First-principles data

ordered In$_{0.75}$Al$_{0.25}$P in I$\bar{4}$2m / PBEsol / energy difference ΔE with respect to the P$\bar{4}$m2 ordered configuration -5.925 meV/atom
ordered MgS$_{0.5}$Se$_{0.5}$ in R3m / PET-OMAD-S+D3(BJ) (machine-learned potential) / energy difference ΔE with respect to the P$\bar{4}$m2 ordered configuration 2.039 meV/atom
HgCdTe2 in Ima2 / MACE-MPA-0 (machine-learned potential) / energy difference ΔE with respect to the P$\bar{4}$m2 ordered configuration -0.601 meV/atom
CuPt-ordered Al$_{0.5}$Ga$_{0.5}$As / MACE-MPA-0 (machine-learned potential) / energy difference ΔE with respect to the P$\bar{4}$m2 ordered configuration 0.645 meV/atom
Al2PSb in F-43m / LDA (remark: doubtful: it includes the strain energy of another functional's geometry) / energy difference ΔE with respect to the P$\bar{4}$m2 ordered configuration 14.97 meV/atom